Simulation summary

DFT-LDA predicts that the YScPd4Sn2 (11-20) surface (R-3m) (slab thickness = 4.6 Å) (remark: doubtful: it includes the strain energy of another functional's geometry) has a surface energy per unit area of 1.4 J/m^2.
r²SCAN+D3(BJ) predicts that the BaSrMgIn (1 1 0) surface (F-43m) (slab thickness = 11.7 Å) has a surface energy per unit area of 0.5 J/m^2.
r²SCAN+rVV10+SOC predicts that Pb incorporated on the In sublattice (4-fold site) in SrPt2In2 (P-1) (sublattice concentration 1/12) has an electronic DOS in a window of about ±0.4 eV centered on the Fermi energy of 0.453 states/eV per atom.
hybrid DFT (HSE06) gives a neutral Br vacancy (site 2 of 2) in AgMnBr3 (C2/m) (30-atom host supercell, chemical potentials taken from the elemental phases) (remark: doubtful: it includes the strain energy of another functional's geometry) a formation enthalpy of 3.1 eV.
DFT-LDA predicts that the Mg2HgSe3 (0 1 0) surface (Cc) (slab thickness = 12.7 Å) has a CBM depth below vacuum of 4.6 eV.
DFT (PBEsol) gives the ordered CoGa0.75Al0.25 (1 1 0) surface (P4/mmm) (slab thickness = 6.0 Å) a surface energy per unit area of 1.9 J/m^2.
hybrid DFT (HSE06) predicts that the neutral Be self-interstitial in BeZn5S3Se3 (Cm) (cell size N_atoms = 36) has a theoretical max. energy gap near EF of 1.941 eV and a theoretical energy gap between occupied and unoccupied states of 1.941 eV.
DFT (r2SCAN) gives the Cs2Sb (0 1 0) surface (Pnma) (slab thickness = 9.5 Å) a mean nearest-neighbour distance of 3.465 Å, a film thickness measured between the outermost atomic centers of 10.59 Å and a smallest interatomic separation of 2.892 Å.